* tetragonal Cd3BeS4 [I-42m, no. 121], S interstitial: r2SCAN with HSE06 band edges double donor level (2+/+) above Ev 0.13 eV, double donor level (2+/+) below Ec 2.58 eV, donor level (+/0) above Ev 0.65 eV, donor level (+/0) below Ec 2.06 eV
* tetragonal MgZn3S4 [I-42m, no. 121], Zn on the S site: DD-RSH-CAM double donor level (2+/+) above Ev 2.62 eV, double donor level (2+/+) below Ec 1.79 eV, donor level (+/0) above Ev 2.75 eV, donor level (+/0) below Ec 1.66 eV, acceptor level (0/−) above Ev 3.78 eV, acceptor level (0/−) below Ec 0.63 eV